Calculated properties

Within hybrid DFT (HSE06), S substituting for N in MnN (space group I4/mmm) (1 in 16) (remark: doubtful: it includes the strain energy of another functional's geometry) is found to have an energy of substitution of 1.11 eV.
Within EV93, a neutral indium-site vacancy (next to 1 In, 2 S and 1 Se) in a sheet of In<sub>2</sub>SeS (32-atom cell) (remark: doubtful) is found to have a work function Φ of 5.69 eV.
Within WC, ZrAu3 (space group Pmmn) is found to have a mean density of states in a window of roughly ±0.2 eV centred on E<sub>F</sub> of 0.485 states/eV per atom.
Within BEEF-vdW, a 2D sheet of Mg<sub>2</sub>CoBr<sub>6</sub> (space group P-31m) (1 layer) is found to have a magnetic moment per atom of 0.33 Bohr magnetons per atom.
La<sub>3</sub>W<sub>2</sub>N<sub>6</sub> (space group I4/mmm) was studied in optB88-vdW, where its mean density of states in a window of roughly ±0.4 eV centred on E<sub>F</sub> equals 0.333 states/eV per atom.
Within DFT (r2SCAN), WTiSiGe<sub>3</sub> (space group C2) is found to have a mean density of states in a window of roughly ±0.4 eV centred on E<sub>F</sub> of 0.358 states/eV per atom.
A 2D sheet of LiH<sub>2</sub>N was studied in LAK, where its CBM depth below vacuum equals 1.29 eV.
BaY<sub>2</sub>O<sub>2</sub> (space group I4/mmm) was studied in DFT (r2SCAN), where its unit-cell edge length a equals 3.979 Å, its c-axis lattice parameter equals 18.41 Å, its crystal density equals 3.954 g cm⁻³, its nearest-neighbor distance averaged over all atoms equals 2.586 Å and its closest atom–atom distance equals 2.238 Å.
Within DFT (r2SCAN), the (100) surface of KInTe<sub>2</sub> (space group I4/mcm) (12.8 Å film) is found to have a CBM depth below vacuum of 3.94 eV.
Substitutional arsenic on the antimony site (next to 3 Hf and 2 Mo) in HfMoSb<sub>4</sub> (space group Cm) (1 in 32) was studied in r2SCAN+SOC (remark: doubtful: it includes the strain energy of another functional's geometry), where its energy of substitution equals -0.26 eV.
Al5BN3As3 (space group P3m1) was studied in AM05, where its mean density of states in a window of roughly ±0.4 eV centred on E<sub>F</sub> equals 0.113 states/eV per atom.
A neutral cadmium-site vacancy in a sheet of VCdI<sub>4</sub> (36-atom cell) was studied in DFT (r2SCAN), where its total spin magnetic moment of the cell equals 16 μ_B and its max. atomic spin moment m<sub>s</sub> equals 2.751 μ_B.
Within r2SCAN+rVV10, MgGaAs (space group C2) is found to have a V/N of 22.2 Å^3/atom.
Within hybrid DFT (HSE06), niobium tin carbide (space group Cmcm) is found to have a calculated electronic band gap of 0.00 eV. In the lab, Nb2SnC (P63/mmc) shows a band gap of 0 eV (a metal, no gap).
Within r2SCAN+SOC, the (010) surface of Ag2In (space group Pnma) (4.2 Å film) is found to have a work function Φ of 4.15 eV.
Within r2SCAN+SOC, substitutional scandium on the zirconium site in ZrZn<sub>3</sub> (space group Pm-3m) (1 in 8) is found to have a mean density of states in a window of roughly ±0.4 eV centred on E<sub>F</sub> of 0.615 states/eV per atom.